{"compound": "cubic InCr2Se4", "space_group": "Fd-3m, cubic", "system": "(100) slab, top layer 2 Se, then 2 Cr and, on the other side, top layer In, then 2 Se", "method": "r²SCAN", "mean surface energy [J/m²]": 0.45, "mean tensile surface stress averaged over directions [N/m]": 1.8}
{"compound": "rhombohedral Zr3Ru4Sb", "space_group": "R-3m, rhombohedral", "system": "(0001) slab, top layer Sb, then Ru and, on the other side, top layer Ru, then Zr", "method": "r²SCAN", "mean surface energy [J/m²]": 1.52, "mean tensile surface stress averaged over directions [N/m]": 1.2}
{"compound": "hexagonal Gd2Zn6Ge3", "space_group": "P-62m, hexagonal", "system": "(11-21) slab, top layer 4 Zn, then Zn and, on the other side, top layer Zn, then Ge", "method": "r²SCAN", "mean surface energy [J/m²]": 1.00, "mean tensile surface stress averaged over directions [N/m]": 1.1}
{"compound": "Mo2S3", "space_group": "P21/m", "system": "(10-2) surface, ending in S (out of MoS) over Mo and S and, on the other side, ending in S over Mo (out of MoS) and S", "method": "r²SCAN", "mean surface energy [J/m²]": 0.66, "mean tensile surface stress averaged over directions [N/m]": 0.2}
{"compound": "LaRhSn", "space_group": "P-62m", "system": "(11-20) surface, ending in La over 3 Rh and, on the other side, ending in 2 La over Sn", "method": "r²SCAN", "mean surface energy [J/m²]": 1.18, "mean tensile surface stress averaged over directions [N/m]": 1.3}
{"compound": "tetragonal CdIn2SnAs4", "space_group": "I-42m, tetragonal", "system": "(110) slab, top layer In2As2, then CdSnAs2 and, on the other side, top layer CdSnAs2, then In2As2", "method": "r2SCAN+rVV10", "mean surface energy [J/m²]": 0.69, "mean tensile surface stress averaged over directions [N/m]": 0.5}
{"compound": "tetragonal BeCdGe2P4", "space_group": "I-4, tetragonal", "system": "(001) slab, top layer half a plane of P, then CdGe and, on the other side, top layer half a plane of P, then BeGe", "method": "r²SCAN", "mean surface energy [J/m²]": 0.94, "filled surface states above valence top [eV]": 0.17, "empty surface states below conduction bottom [eV]": 0.59, "mean tensile surface stress averaged over directions [N/m]": 1.2}
{"compound": "cubic W7Mo", "space_group": "Im-3m, cubic", "system": "(100) slab, top layer W3Mo, then 4 W and, on the other side, top layer 4 W, then W3Mo", "method": "r²SCAN", "mean surface energy [J/m²]": 4.29, "mean tensile surface stress averaged over directions [N/m]": 3.1}
{"compound": "hexagonal La6PtSn2", "space_group": "P-62m, hexagonal", "system": "(11-20) slab, top layer La, then 2 La and, on the other side, top layer 2 La, then PtSn2", "method": "r²SCAN", "mean surface energy [J/m²]": 0.78, "mean tensile surface stress averaged over directions [N/m]": 1.0}
{"compound": "trigonal Li13Sn5", "space_group": "P-3m1, trigonal", "system": "(10-10) slab, top layer Li4Sn2, then Li4Sn2 and, on the other side, top layer Li5Sn, then Li4Sn2", "method": "r²SCAN", "mean surface energy [J/m²]": 0.81, "mean tensile surface stress averaged over directions [N/m]": -0.2}
{"compound": "tetragonal Sc3Hf2Si4", "space_group": "P4_12_12, tetragonal", "system": "(001) slab, top layer half a plane of Sc, then Sc and Si", "method": "r²SCAN", "mean surface energy [J/m²]": 1.67, "mean tensile surface stress averaged over directions [N/m]": 1.5}
{"compound": "monoclinic Ag2Ga2Te3S", "space_group": "C2, monoclinic", "system": "(110) slab, top layer Ag, then Te and, on the other side, top layer Te, then Ga, Te and Ga", "method": "r2SCAN+rVV10", "mean surface energy [J/m²]": 0.42, "mean tensile surface stress averaged over directions [N/m]": 0.3}
{"compound": "PrCo2P2", "space_group": "I4/mmm", "system": "(001) surface, ending in P over 2 Co and, on the other side, ending in Pr over P", "method": "r²SCAN", "mean surface energy [J/m²]": 1.28, "mean tensile surface stress averaged over directions [N/m]": 0.8}
{"compound": "trigonal La3Ga5TaO14", "space_group": "P321, trigonal", "system": "(10-11) slab, top layer half a plane of O, then Ga and, on the other side, top layer half a plane of O, then La", "method": "r²SCAN", "mean surface energy [J/m²]": 0.76, "mean tensile surface stress averaged over directions [N/m]": 0.9}
{"compound": "triclinic BaAg2VSe3S", "space_group": "P1, triclinic", "system": "(100) slab, top layer Se, then Ag and, on the other side, top layer Ba, then S", "method": "r2SCAN+rVV10", "mean surface energy [J/m²]": 0.59, "mean tensile surface stress averaged over directions [N/m]": 0.1}
{"compound": "Gd2Co7-type La2Ni7", "system": "(01-12) slab, top layer La, then 2 Ni and, on the other side, top layer 2 Ni, then LaNi2", "method": "r²SCAN", "mean surface energy [J/m²]": 1.57, "mean tensile surface stress averaged over directions [N/m]": 1.9}
{"compound": "SrMo6Se4S4", "space_group": "P1", "system": "(011) surface, ending in half a plane of Se over S and, on the other side, ending in S over half a plane of Se and Mo", "method": "r²SCAN", "mean surface energy [J/m²]": 0.52, "mean tensile surface stress averaged over directions [N/m]": 0.6}
{"compound": "CoIrP", "space_group": "F-43m", "system": "(100) surface, ending in P over CoIr and, on the other side, ending in CoIr over P", "method": "r²SCAN", "mean surface energy [J/m²]": 2.28, "mean tensile surface stress averaged over directions [N/m]": 3.2}
{"compound": "tetragonal Mg30CdZnO32", "space_group": "P4/mmm, tetragonal", "system": "(100) slab, top layer Mg8O8, then Mg8O8 and Mg8O8 and, on the other side, top layer Mg6CdZnO8, then Mg8O8", "method": "r²SCAN", "mean surface energy [J/m²]": 0.99, "empty surface states below conduction bottom [eV]": 1.37, "mean tensile surface stress averaged over directions [N/m]": 3.6}
{"compound": "cubic Ti3NiAl2O", "space_group": "Fd-3m, cubic", "system": "(111) slab, top layer half a plane of Ti, then NiO3 and, on the other side, top layer half a plane of Ti, then 3 Al", "method": "r²SCAN", "mean surface energy [J/m²]": 2.43, "mean tensile surface stress averaged over directions [N/m]": 1.4}
{"compound": "hexagonal TiTaGaC", "space_group": "P6_3mc, hexagonal", "system": "(10-11) slab, top layer Ta, then C and, on the other side, top layer Ga, then Ta and C", "method": "r²SCAN", "mean surface energy [J/m²]": 2.40, "mean tensile surface stress averaged over directions [N/m]": 1.8}
{"compound": "cubic CeRu4P12", "space_group": "Im-3, cubic", "system": "(211) slab, top layer P, then CeRu2 and, on the other side, top layer P, then P, P, P and Ru2P2", "method": "r²SCAN", "mean surface energy [J/m²]": 1.78, "mean tensile surface stress averaged over directions [N/m]": 0.0}
{"compound": "rhombohedral Ti5Ga2C3", "space_group": "R-3m, rhombohedral", "system": "(0001) slab, top layer Ga, then Ti and C and, on the other side, top layer Ti, then C", "method": "r²SCAN", "mean surface energy [J/m²]": 2.29, "mean tensile surface stress averaged over directions [N/m]": 1.8}
{"compound": "Cu2MgGeTe4", "space_group": "I-42m", "system": "(101) surface, ending in half a plane of Mg over Te", "method": "r2SCAN+rVV10", "mean surface energy [J/m²]": 0.54, "filled surface states above valence top [eV]": 0.17, "mean tensile surface stress averaged over directions [N/m]": -0.2}